Computed values

gaseous TeCl4, name: tellurium tetrachloride by ωB97M-V//ωB97X-D3(BJ) → Cl 3p share of the extra electron's orbital in the relaxed anion 47 %, Te 5p share of the extra electron's orbital in the relaxed anion 45 %, Te 5s share of the extra electron's orbital in the relaxed anion 5 %, root-mean-square radius of the extra electron's orbital in the relaxed anion 2.2 Å
gaseous MnCl3, name: manganese trichloride by ωB97M-V//ωB97X-D3(BJ) → Cl 3p share of the extra electron's orbital in the relaxed anion 65 %, Mn 3d share of the extra electron's orbital in the relaxed anion 34 %, root-mean-square radius of the extra electron's orbital in the relaxed anion 2.1 Å
gaseous GeMeCl3, name: trichloro(methyl)germane by ωB97M-V//ωB97X-D3(BJ) → Cl 3p share of the extra electron's orbital in the relaxed anion 42 %, Ge 4s share of the extra electron's orbital in the relaxed anion 26 %, Ge 4p share of the extra electron's orbital in the relaxed anion 22 %, C 2p share of the extra electron's orbital in the relaxed anion 5 %, root-mean-square radius of the extra electron's orbital in the relaxed anion 2.2 Å
gaseous SiCl3(dmae), name: trichloro(2-dimethylaminoethoxy)silane by ωB97M-V//ωB97X-D3(BJ) → Cl 3p share of the extra electron's orbital in the relaxed anion 36 %, Si 3s share of the extra electron's orbital in the relaxed anion 30 %, Si 3p share of the extra electron's orbital in the relaxed anion 21 %, share of the extra electron's orbital in the relaxed anion that lies outside the free atoms' occupied shells 5 %, root-mean-square radius of the extra electron's orbital in the relaxed anion 2.2 Å
gaseous SiCl3(NiPr2), name: trichloro(diisopropylamino)silane by ωB97M-V//ωB97X-D3(BJ) → Cl 3p share of the extra electron's orbital in the relaxed anion 35 %, Si 3s share of the extra electron's orbital in the relaxed anion 27 %, Si 3p share of the extra electron's orbital in the relaxed anion 26 %, share of the extra electron's orbital in the relaxed anion that lies outside the free atoms' occupied shells 5 %, root-mean-square radius of the extra electron's orbital in the relaxed anion 2.1 Å
gaseous POCl2, name: dichlorooxophosphorus by ωB97M-V//ωB97X-D3(BJ) → Cl 3p share of the extra electron's orbital in the relaxed anion 34 %, O 2p share of the extra electron's orbital in the relaxed anion 28 %, P 3s share of the extra electron's orbital in the relaxed anion 18 %, P 3p share of the extra electron's orbital in the relaxed anion 16 %, root-mean-square radius of the extra electron's orbital in the relaxed anion 1.9 Å
gaseous SnCl3(acac), name: (acetylacetonato)trichlorotin by ωB97M-V//ωB97X-D3(BJ) → Cl 3p share of the extra electron's orbital in the relaxed anion 41 %, Sn 5s share of the extra electron's orbital in the relaxed anion 33 %, Sn 5p share of the extra electron's orbital in the relaxed anion 16 %, root-mean-square radius of the extra electron's orbital in the relaxed anion 2.3 Å
gaseous Si(iBu)Cl3, name: trichloro(isobutyl)silane by ωB97M-V//ωB97X-D3(BJ) → Cl 3p share of the extra electron's orbital in the relaxed anion 34 %, Si 3p share of the extra electron's orbital in the relaxed anion 31 %, Si 3s share of the extra electron's orbital in the relaxed anion 24 %, share of the extra electron's orbital in the relaxed anion that lies outside the free atoms' occupied shells 5 %, root-mean-square radius of the extra electron's orbital in the relaxed anion 2.1 Å
gaseous GeCl3(NHtBu), name: (tert-butylamino)trichlorogermane by ωB97M-V//ωB97X-D3(BJ) → Cl 3p share of the extra electron's orbital in the relaxed anion 44 %, Ge 4s share of the extra electron's orbital in the relaxed anion 28 %, Ge 4p share of the extra electron's orbital in the relaxed anion 16 %, N 2p share of the extra electron's orbital in the relaxed anion 5 %, root-mean-square radius of the extra electron's orbital in the relaxed anion 2.2 Å
gaseous SnCl3(OiPr), name: trichloro(isopropoxo)tin by ωB97M-V//ωB97X-D3(BJ) → Cl 3p share of the extra electron's orbital in the relaxed anion 43 %, Sn 5s share of the extra electron's orbital in the relaxed anion 33 %, Sn 5p share of the extra electron's orbital in the relaxed anion 15 %, root-mean-square radius of the extra electron's orbital in the relaxed anion 2.3 Å
gaseous SnCl3(StBu), name: (tert-butanethiolato)trichlorotin by ωB97M-V//ωB97X-D3(BJ) → Cl 3p share of the extra electron's orbital in the relaxed anion 38 %, Sn 5s share of the extra electron's orbital in the relaxed anion 31 %, Sn 5p share of the extra electron's orbital in the relaxed anion 16 %, S 3p share of the extra electron's orbital in the relaxed anion 10 %, root-mean-square radius of the extra electron's orbital in the relaxed anion 2.4 Å
gaseous Ge(GeH3)Cl3, name: trichloro(germyl)germane by ωB97M-V//ωB97X-D3(BJ) → Cl 3p share of the extra electron's orbital in the relaxed anion 38 %, Ge 4p share of the extra electron's orbital in the relaxed anion 30 %, Ge 4s share of the extra electron's orbital in the relaxed anion 24 %, root-mean-square radius of the extra electron's orbital in the relaxed anion 2.3 Å
gaseous ClCN, name: cyanogen chloride by ωB97M-V//ωB97X-D3(BJ) → Cl 3p share of the extra electron's orbital in the relaxed anion 47 %, C 2s share of the extra electron's orbital in the relaxed anion 26 %, C 2p share of the extra electron's orbital in the relaxed anion 14 %, N 2p share of the extra electron's orbital in the relaxed anion 7 %, share of the extra electron's orbital in the relaxed anion that lies outside the free atoms' occupied shells 5 %, root-mean-square radius of the extra electron's orbital in the relaxed anion 1.7 Å
gaseous SiCl3(NSi2H6), name: trichloro(disilylamino)silane by ωB97M-V//ωB97X-D3(BJ) → Cl 3p share of the extra electron's orbital in the relaxed anion 36 %, Si 3p share of the extra electron's orbital in the relaxed anion 28 %, Si 3s share of the extra electron's orbital in the relaxed anion 27 %, share of the extra electron's orbital in the relaxed anion that lies outside the free atoms' occupied shells 4 %, root-mean-square radius of the extra electron's orbital in the relaxed anion 2.1 Å
gaseous SF5Cl, name: chloropentafluorosulfur by ωB97M-V//ωB97X-D3(BJ) → Cl 3p share of the extra electron's orbital in the relaxed anion 38 %, F 2p share of the extra electron's orbital in the relaxed anion 29 %, S 3s share of the extra electron's orbital in the relaxed anion 22 %, S 3p share of the extra electron's orbital in the relaxed anion 8 %, root-mean-square radius of the extra electron's orbital in the relaxed anion 1.9 Å
gaseous SnCl3(OMe), name: trichloro(methoxo)tin by ωB97M-V//ωB97X-D3(BJ) → Cl 3p share of the extra electron's orbital in the relaxed anion 44 %, Sn 5s share of the extra electron's orbital in the relaxed anion 34 %, Sn 5p share of the extra electron's orbital in the relaxed anion 13 %, root-mean-square radius of the extra electron's orbital in the relaxed anion 2.3 Å